RbPbVO4 (space group P-1, triclinic) (spin-unpolarized) was studied in DFT-r2SCAN, where its bulk modulus B0 equals 17 GPa.

InClF2 (space group P42/mnm, tetragonal) was studied in r²SCAN+rVV10, where its bulk modulus B0 equals 45 GPa.